DFT results

Q: What does r²SCAN give for YPd₂Al in No. 194 (pressurized to 9 GPa)?
A: The wavenumber of the lowest-lying optical phonon at the Brillouin zone centre (negative if imaginary) is 84.20 cm⁻¹.

Q: What does PET-MAD-S 1.6 (machine-learned potential) give for CsAuBr6 in R-3?
A: The wavenumber of the lowest-lying optical phonon at the Brillouin zone centre (negative if imaginary) is 40.59 cm⁻¹.